{"compound": "gas-phase CH3CH2I oxidative addition to Rh(Me-amd)(CO) (product Rh(Me-amd)(C2H5)I(CO))", "system": "Me-amd: N,N'-dimethylacetamidinate", "method": "r2SCAN-D4//ωB97X-D3(BJ)", "remark": "the same calculation in ωB97M-V missed its lab check on transition metals' reaction enthalpies", "ΔH_r(T = 298 K) [kJ/mol]": -202.9}
{"compound": "amorphous Ga-Zn oxide (Ga:Zn = 1:1)", "system": "O atom (bonded to 2 Ga and 1 Zn; 3.40 Å from the defect) at interstitial H (charge +1; as a hydroxyl; nearest metals Ga at 2.4 Å, Zn at 2.6 Å, Ga at 2.7 Å, Zn at 2.9 Å and Ga at 3.1 Å)", "method": "r2SCAN", "remark": "such values missed their lab check; a learned potential made the glass", "oxygen-17 quadrupolar coupling C_Q [MHz]": 5.41, "asymmetry parameter of the nuclear quadrupole interaction": 0.35}
{"compound": "monoclinic HfO2", "space_group": "P21/c, no. 14", "system": "nearest-neighbor V_{O}–V_{O} pair, 3-fold Hf-coordinated O site (mean distance 2.08 Å) and 3-fold Hf-coordinated O site (mean distance 2.08 Å), total magnetic moment 1 μB for q = +3 and 0 μB for q = +2", "method": "r2SCAN", "remark": "the pair isn't bound at some charges; such values missed their lab check", "reorganization energy in charge state +3, from the optimized geometry of charge state +2 [eV]": 0.83, "Huang–Rhys factor S for relaxation in charge state +3 from the geometry of charge state +2": 29, "effective phonon frequency ħΩ for charge state +3 in the +3/+2 configuration coordinate diagram [meV]": 21, "reorganization energy in charge state +2, from the optimized geometry of charge state +3 [eV]": 0.97, "Huang–Rhys factor S for relaxation in charge state +2 from the geometry of charge state +3": 33, "effective phonon frequency ħΩ for charge state +2 in the +3/+2 configuration coordinate diagram [meV]": 23}
{"compound": "amorphous ternary oxide containing indium and zinc in a mole ratio of 1 to 3", "system": "Zn atom (bonded to 5 O at 2.01 to 2.30 Å), pristine, quenched model 6", "method": "LAK on r2SCAN geometries", "remark": "such values missed their lab check; a learned potential made the glass", "⁶⁷Zn quadrupolar coupling constant C_Q [MHz]": -14.8}
{"compound": "corundum (Al2O3)", "system": "Re_{Al} defect, charge +2, spin 1, about C1 symmetry, nucleus: Re with 6 O at 1.88 to 2.00 Å, part of the defect and with the most spin", "method": "r2SCAN on HSE06 geometries", "remark": "transition-metal guests' couplings missed their lab check; the orbital term is left out, and may be large", "anisotropic ¹⁸⁷Re hyperfine constant b (A∥ = a + 2b) [MHz]": 98.2}
{"compound": "scission of surface-bound RhH(CO)4 into surface-bound RhH(CO)3 and CO on Rh(111) predosed with H to 9.9 atoms/nm²", "system": "surface cell area 1.01 nm²", "method": "harmonic transition-state theory on optB88-vdW//rev-vdW-DF2", "remark": "the same calculation in rev-vdW-DF2 missed its lab check on clean surfaces' barriers; an adsorbed state may be short-lived; it may split as it lands; may be too fast, as any rise to the separated fragments isn't counted", "200 °C forward rate constant, log10(k/s⁻¹)": 12.5, "300 °C forward rate constant, log10(k/s⁻¹)": 12.5, "400 °C forward rate constant, log10(k/s⁻¹)": 12.5}
{"compound": "reaction Ru(acac)2(CO)2* → Ru(acac)(CO)2* + acac* on Ru(0001) precovered with 3.8 NH per nm²", "system": "1.59 nm² cell, acac: acetylacetonate", "method": "rev-vdW-DF2", "remark": "this method missed its lab check on clean surfaces' barriers; any barrier to entering the layer is left out; DFT didn't follow the whole path", "transition-state energy relative to the gas-phase reactant [eV]": -1.63}
{"compound": "amorphous 1:1:4 indium-gallium-zinc oxide", "system": "Zn atom (bonded to 5 O; 3.63 Å from the defect) at an O vacancy holding one H (charge +1; as H on metal; the missing O was bonded to 1 Ga and 2 Zn; nearest metals Ga at 1.8 Å, Zn at 2.1 Å, Zn at 2.8 Å, Zn at 3.2 Å and Zn at 3.3 Å)", "method": "HSE06 on r2SCAN geometries", "remark": "such values missed their lab check; a learned potential made the glass", "⁶⁷Zn quadrupolar coupling constant C_Q [MHz]": -21.5}
{"compound": "a single In adatom at a close-packed step of Cu(100)", "method": "RPBE", "remark": "the same calculation in r2SCAN+rVV10 missed its lab check on barriers", "diffusion barrier for hops on the terrace above the step [eV]": 0.181, "E_d for hopping along the lower side of the step edge [eV]": 0.120, "step-down diffusion barrier via the hopping mechanism, relative to the upper-edge site [eV]": 0.310, "saddle-point energy for hopping down the step relative to the terrace-diffusion saddle point [eV]": 0.157, "E_a for step descent by exchange (initial state at the upper step edge) [eV]": 0.495, "Ehrlich–Schwoebel barrier for exchange (step-descent saddle energy minus terrace saddle energy) [eV]": 0.342}
{"compound": "O interstitial near the polar-face interfaces of SiO2 on 4H-SiC, model 3", "system": "0.7 Å into the amorphous SiO2 from interface 1, the Si face, (0001), of 4H-SiC against SiO2, bonded to 1 C + 1 Si at charge +2, bonded to 2 Si at charge -2", "method": "HSE06", "remark": "one site in one model", "total spin magnetic moment (q = -2) [μ_B]": 0.00, "length of the shortest bond formed by the O atom, with Si, charge state -2 [angstrom]": 1.616, "IAO partial charge on O (charge state -2) [e]": -0.95}
{"compound": "amorphous 1:3:2 indium-gallium-zinc oxide", "system": "O atom (bonded to 2 Ga and 1 Zn; 3.43 Å from the defect) at an O vacancy holding one H (charge -1; as H on metal; the missing O was bonded to 2 In, 1 Ga and 1 Zn; nearest metals Ga at 2.1 Å, In at 2.2 Å, Zn at 2.2 Å, In at 2.4 Å and Zn at 3.2 Å)", "method": "HSE06 on r2SCAN geometries", "remark": "such values missed their lab check; a learned potential made the glass; it may ionize in a larger cell; metals trap two of the electrons, and in HSE06 such forms are almost never as stable as charge +1; the sign means little, as η is near 1", "oxygen-17 quadrupolar coupling C_Q [MHz]": -3.12}
{"compound": "Au", "space_group": "Fm-3m, no. 225", "system": "F at a vacancy trap site, equilibrated vacancies, P_F2 = 1 bar, provided no compound phase forms", "method": "r2SCAN+rVV10 on rescaled r2SCAN geometries", "remark": "not checked against measurements; it has a very soft mode at the vacancy, so its vibrations are rough; beyond the dilute limit, so only a formal value", "log₁₀ c_eq (dissolved F atoms per host atom, T = 100 °C)": 12.8, "log₁₀ c_eq (dissolved F atoms per host atom, T = 400 °C)": 6.1, "log₁₀ c_eq (dissolved F atoms per host atom, T = 800 °C)": 3.1}
{"compound": "reaction Ru(Me-amd)(CO)2* → Ru(Me-amd)(CO)* + CO* on Al/Ru-terminated RuAl(110)", "system": "Me-amd: N,N'-dimethylacetamidinate", "method": "r2SCAN+rVV10//rev-vdW-DF2", "remark": "this method puts whole depositions too far uphill; the slab's lower magnetic state isn't used", "surface reaction energy ΔE, each adsorbate in its own cell [eV]": -0.16}
{"compound": "SiH3SiH2 adsorbed on CsCl-type RuSi(110), Ru/Si termination, F precoverage 12.3 nm⁻²", "system": "surface cell area 0.97 nm²", "method": "rev-vdW-DF2", "remark": "the surface itself rearranges; the layer rearranges into a lower form than its reference; a pose with a barely broken bond is lower; an adsorbate has partly split; an adsorbed state may be short-lived; the layer has a lower arrangement that the search missed; may include a further rebuilding of the surface", "shortest adsorbate-to-substrate Si–Ru bond distance [angstrom]": 2.43, "nearest-neighbour distance from adsorbate Si to surface Si [angstrom]": 2.89, "shortest adsorbate-to-substrate H–Ru bond distance [angstrom]": 1.74, "maximum Si–H bond distance in the adsorbate [angstrom]": 1.69, "Si-Si bond length of the adsorbed species [angstrom]": 2.84}
{"compound": "extra In atom at an interstitial site near the amorphous Al2O3/amorphous InGaZn4O7 interface", "system": "depth 1.6 Å in amorphous InGaZn4O7 measured from interface 2, bonds to 5 O in the +3 charge state and to 4 O and 1 Zn in the +1 state", "method": "HSE06", "remark": "one site in one model; shallow levels aren't counted; includes a wider rearrangement of the stack; the defect moves or rebonds away from this site; its depth differs with its charge", "stable charge state across the a-InGaZn4O7 band gap [e]": 3}
{"compound": "gas-phase formation of WH3Cl2 and BH2Cl from WH2Cl3 and BH3 via ligand exchange", "method": "r2SCAN-D4//ωB97X-D3(BJ)", "remark": "not checked against measurements; a structure keeps a stray imaginary mode; strong spin-orbit coupling is left out", "ΔH_r(T = 298 K) [kJ/mol]": 8.5}
{"compound": "monoclinic ZrO2", "system": "nearest-neighbor Si_{Zr}–Si_{Zr} pair, charge +1, spin 1/2, about C1 symmetry, nucleus: Zr with 7 O at 2.05 to 2.26 Å, 2.21 Å from the atom with the most spin", "method": "r2SCAN on HSE06 geometries", "quadrupolar coupling constant of ⁹¹Zr [MHz]": -42.9, "site spin magnetisation (Voronoi-cell integration) [electrons]": -0.011}
{"compound": "glassy InGaZnO4", "system": "O atom (neighbours Ga at 1.84 Å (which has 4 O), Zn at 2.02 Å (4 O), In at 2.11 Å (5 O); 3.22 Å from the defect) at an O vacancy (charge +2; the missing O was bonded to 4 Zn; nearest metals Zn at 2.3 Å, Zn at 2.4 Å, Zn at 2.4 Å, Zn at 3.3 Å and Zn at 3.4 Å)", "method": "LAK with a full core hole on r2SCAN geometries", "remark": "such values missed their lab check; a learned potential made the glass", "oxygen K-edge absorption threshold shift ΔE relative to the same atom in the absence of the defect [eV]": -0.82, "ΔE_centroid (O K-edge XAS, relative to the same atom without the defect) [eV]": 0.10}
{"compound": "BN", "space_group": "F-43m", "system": "recoiling B atom, bonded to 4 N, 184-atom cell at 0 K, kicked along [-1 -0.72 0.65], 11° from pointing at a bonded neighbour, on a line that passes 0.3 Å from the N atom 1.5 Å ahead", "method": "r2SCAN molecular dynamics", "remark": "not checked against measurements", "displacement threshold energy E_d for creating a stable defect of any kind [eV]": 34.2, "threshold displacement energy for Frenkel pair formation (not necessarily involving the struck atom) [eV]": 34.2}
{"compound": "bare, unpassivated (10-10) AlN", "system": "C atom (in C2H5Zn; bonded to 2 H, C and Zn) of the adsorbed product of the step ZnEt2 → ZnEt* + Et*, surface concentration Γ = 1.08 nm⁻²", "method": "r2SCAN on r2SCAN+rVV10 geometries", "remark": "the product may have lower forms", "ground-state Bader charge of C [e]": -0.29, "Bader charge on C in the core-hole state, including the charge of the hole [e]": -1.13, "extra electrons in the adsorbate's Bader volumes with the core hole relative to the ground state (overestimate of charge transfer)": 0.24}
{"compound": "[Ca(C5H7O2)(OH)(H2O)3] (solvent: water)", "system": "distorted octahedral, singlet, ligand bound by 2 carbonyl O; ligand, in any protonation state: acetylacetonate", "method": "B3LYP-D4/C-PCM with no outer waters", "internuclear distance between the most positively charged H and the O bonded to it [angstrom]": 0.970, "zero-point energy [kJ/mol]": 500.6, "Ca coordination number": 6}
{"compound": "amorphous In-Ga-Zn oxide (In:Ga:Zn = 2:1:1)", "system": "In atom (bonded to 7 O; 3.69 Å from the defect) at an O vacancy holding one H (charge +1; as H on metal; the missing O was bonded to 1 In and 2 Ga; nearest metals Ga at 1.7 Å, Ga at 2.2 Å, In at 2.3 Å, In at 3.0 Å and Zn at 3.4 Å)", "method": "r2SCAN", "remark": "not checked against measurements; a learned potential made the glass; without the cell's charged background, about 0.2 eV higher per unit of positive charge; with the core hole its sign may differ", "initial-state contribution to the In 1s binding energy shift from the average over In atoms in the defect-free film [eV]": 0.13, "initial-state ΔBE(In 1s) vs. the same atom without the defect [eV]": -0.01}
{"compound": "vanadium nitride (VN)", "space_group": "P-6m2, no. 187", "system": "Os_{V} defect", "method": "RPBE on r2SCAN geometries", "remark": "not checked against measurements", "dissolution energy of Os with elemental bulk Os and V as reference states [eV]": 3.63}
{"compound": "GaAlAs2 (P-4m2) with C on 3.12% of the As sites (6.8×10²⁰ cm⁻³)", "system": "ordered alloy, periodic array of neutral dopants, at the undoped r2SCAN lattice, no spin-orbit coupling", "method": "TASK on r2SCAN geometries", "remark": "the same calculation in HSE06 missed its lab check", "optical effective mass of the undoped host at the same hole concentration in the rigid-band approximation [m_0]": 0.479, "ħω_p (unscreened, undoped host in the RBA, equal hole density) [eV]": 1.40}
{"compound": "amorphous ternary oxide containing indium and zinc in a mole ratio of 5 to 1", "system": "O atom (bonded to 4 In; 3.97 Å from the defect) at interstitial H (charge -1; as a hydroxyl; nearest metals Zn at 2.5 Å, In at 2.7 Å, In at 2.9 Å, In at 2.9 Å and In at 3.1 Å)", "method": "r2SCAN", "remark": "not checked against measurements; a learned potential made the glass; it may ionize in a larger cell; metals trap two of the electrons, and in HSE06 such forms are almost never as stable as charge +1; includes a lasting rearrangement of the glass; without the cell's charged background, about 0.2 eV higher per unit of positive charge; with the core hole its sign may differ", "initial-state contribution to the O 1s binding energy shift from the average over O atoms in the defect-free film [eV]": 0.04, "initial-state ΔBE(O 1s) vs. the same atom without the defect [eV]": 0.20}
{"compound": "beta-Ga2O3", "space_group": "C2/m", "system": "S on O's site next to a vacancy of Ga, charge 0, spin 1/2, on the Ga site with 4 O at a mean 1.84 Å and the O site with 3 Ga at a mean 1.87 Å, about C1 symmetry, nucleus: O with 3 Ga at 1.92 to 1.98 Å, 2.4 Å from the atom with the most spin", "method": "r2SCAN on HSE06 geometries", "remark": "a lower, rearranged state exists; the sign means little, as η is near 1", "¹⁷O nuclear quadrupole coupling e²Qq/h [MHz]": -1.25}
{"compound": "tetragonal P42/nmc phase of Hf0.5Zr0.5O2 with selenium on 3.12% of the anion sites", "system": "fully relaxed, single Hf16Zr16O62Se2 SQS", "method": "HSE06 on r2SCAN+rVV10 geometries", "remark": "not checked against measurements; the tetragonal cell is distorted, and is tetragonal only on average", "calculated E_g (counting any defect levels) [eV]": 3.75}
{"compound": "a regular O atom (as a self-trapping site) near the interface of amorphous HfO2 on amorphous SiO2", "system": "1.1 Å into the amorphous HfO2 from interface 1, at a site bonded to 2 Hf", "method": "HSE06", "remark": "one site in one model; a metastable level; the glass itself may hold the carrier; this method missed its lab check", "vertical CTL (+1 → 0) referenced to the VBM of a-HfO2 [eV]": 1.85, "E_relax after vertical transition (+1 → 0) [eV]": 1.73, "configuration-coordinate difference ΔQ between the +1 and 0 charge states [amu^½ Å]": 4.8}
{"compound": "gas-phase ligand exchange Ni(tmeda)Cl2 + Al(C2H5)3 → Ni(tmeda)(C2H5)Cl + Al(C2H5)2Cl", "system": "tmeda: tetramethylethylenediamine", "method": "collision-limit rate theory on ωB97M-V//ωB97X-D3(BJ)", "remark": "not checked against measurements; no saddle was found, and the real rate may be far lower; a ground state's spin is unsure", "upper limit to log₁₀ k at 100 °C (high-pressure limit, k in cm³ molecule⁻¹ s⁻¹)": -12.5, "upper limit to log₁₀ k at 200 °C (high-pressure limit, k in cm³ molecule⁻¹ s⁻¹)": -11.8, "upper limit to log₁₀ k at 300 °C (high-pressure limit, k in cm³ molecule⁻¹ s⁻¹)": -11.3, "upper limit to log₁₀ k at 400 °C (high-pressure limit, k in cm³ molecule⁻¹ s⁻¹)": -10.9}
{"compound": "gas-phase dissociative ionization e⁻ + V(O)Et3 → V(O)Et2 + C2H5⁺ + 2 e⁻", "method": "PBE0-D3(BJ)//ωB97X-D3(BJ)", "remark": "not checked against measurements", "reaction threshold energy from thermochemistry at 0 K [eV]": 10.10}
{"compound": "a-SiO2/β-Ga2O3(-201)", "system": "Si atom (bonded to 4 O at 1.61 to 1.73 Å; 2.9 Å from the defect's centre; 0.3 Å into the amorphous SiO2 from the interface) at an O vacancy (charge +2; 1.3 Å into the amorphous SiO2 from the interface) in a stack", "method": "r2SCAN ΔSCF on HSE06 geometries", "remark": "atoms' shifts narrowly missed their lab check; one small model of the interface; includes a wider rearrangement of the stack; atoms move off their sites; the frozen core made Si's shifts 12% too large in test molecules", "Si 2p BE shift (reference: mean peak position inside the amorphous SiO2, defect absent) [eV]": 0.88}
{"compound": "wurtzite ZnO", "system": "Re_{Zn} defect, charge +2, spin 3/2, about Cs symmetry, nucleus: Re with 5 O at 1.92 to 2.09 Å, part of the defect and with the most spin", "method": "PBEsol on HSE06 geometries", "remark": "another electronic state than HSE06's", "site spin magnetisation (Voronoi-cell integration) [electrons]": 1.912}